At the r²SCAN+rVV10//rev-vdW-DF2 level, the reaction 3 RhCl(PF3)2(g) + 11 SiH3Cl(g) → Rh3Si4(s) + 6 PF3(g) + 7 SiCl2(g) + 33/2 H2(g) (remark: this method missed its lab check, putting depositions too far uphill) shows an electronic contribution to the reaction energy of 4.48 eV, a ΔG_rxn (200 °C, each gas at 1 bar) of -5.87 eV, a ΔG_rxn (300 °C, each gas at 1 bar) of -7.77 eV and a ΔG_rxn (400 °C, each gas at 1 bar) of -9.68 eV.